Computed values

r²SCAN predicts that Sr₂NiSO₆ [I4/m] (remark: doubtful) has a hole conductivity effective mass (directional harmonic mean) of 1.206 m_e.

r2SCAN+D3(BJ) predicts that C₁₀H₁₀F₆ClN₂P [C2/m] (under +4.5% shear between [100] and [010]) (remark: doubtful) has a hole conductivity effective mass (directional harmonic mean) of 7.305 m_e.